Computed values

Crystal & Symmetry & Case & experiment & Method & Result \\
\hline
rhombohedral TiBaO3 & - & uniaxial [0001] strain of -1% & unstrained TiBaO3 (P4mm): smallest direct gap = 3.05 eV (298 K, optical absorption) & GW (G₀W₀@LDA) & calculated direct band gap 4.669 eV \\
Co2Pt2PdNi intermetallic & C2/m & under 3 GPa & - & PBE & net magnetization 0.92 μ_B/atom \\
SiO2 & P213 & - & a = 7.16 Å (β-cristobalite); SiO2 (amorphous, fused quartz): density = 2200 kg/m³ (298 K) & PBEsol & unit-cell edge length a 7.156 Å; mass per unit volume 2.179 g/cm^3; average distance from each atom to its closest neighbor 1.624 Å \\
ordered Ge0.5Si0.5C & P-4m2 & under biaxial strain of -1.5% in the (001) plane & - & PBE+D3 & calculated bandgap energy 1.44 eV \\